Simulation summary

An O atom (bonded to 3 Ga; 3.70 Å from the defect) at interstitial H (charge +1; as a hydroxyl; nearest metals Ga at 2.4 Å, Zn at 2.5 Å, Ga at 3.0 Å, Ga at 3.1 Å and Ga at 3.2 Å) in amorphous GaZnO_x (Ga/Zn = 5/1) was studied in r2SCAN (remark: not checked against measurements; a learned potential made the glass; without the cell's charged background, about 0.2 eV higher per unit of positive charge; with the core hole its sign may differ), where its O 1s BE shift (initial state only) vs. mean O BE of the defect-free film equals 0.94 eV and its O 1s BE shift (initial state only, same atom, defective minus pristine) equals 0.28 eV.